First-principles data

yttrium trinitrate in P2$_{1}$/c, (100) surface
functional: r²SCAN
γ$_{surf}$: 0.04 J/m2

MgBeSi2N4 in I-4
functional: r²SCAN
G: 134 GPa
Young's modulus: 331 GPa

cubic antiperovskite ClNa$_{3}$O
functional: r²SCAN
density ρ: 2.24 g/cm3
ΔE vs. competing phases: 7 meV per atom
cohesion energy: 3.12 eV per atom

W$_{2}$MnB$_{2}$ (tungsten manganese boride) in P4/mbm
functional: r2SCAN+rVV10
maximum local magnetic moment: 2.40 μ_B
volume magnetization μ$_{0M}$: 0.00 T
modulus of the electron spin polarization P(E$_{F}$): 0.00 %
min(E$_{non}$-FM) − E$_{FM}$: -39 meV per magnetic atom

AsTeZr in Immm
functional: r2SCAN with spin-orbit coupling
signed inversion gap at the r2SCAN level (positive if normal, negative if inverted): -1.83 eV

SrAg10Al2 in Fmmm
functional: r²SCAN
G: 25 GPa
Young's modulus: 69 GPa

Ba$_{4}$Zr$_{3}$O$_{10}$ (barium zirconium oxide) in I4/mmm
functional: r²SCAN
heat of formation: -3.51 eV per atom

Bi$_{2}$O$_{5}$S in P1
functional: r2SCAN+rVV10
bulk modulus B$_{0}$: 56 GPa